When Ti substituting for Ta in TaWSi4 [C2/m] (1 in 6) is calculated with GGA-PBE, the substitution energy E_sub is -0.12 eV.
When NaLiTi2O4 [C2/m] is calculated with GGA-PBEsol, the mean atomic volume is 9.7 A^3/atom.